At the LDA (VWN) level, ZrAuIn in F-43m shows a calculated E_g (direct) of 0.520 eV.
According to LDA, sinoite (Si2N2O) ((001) in-plane biaxial strain of +1.5%) has a calculated E_g (direct) of 4.741 eV.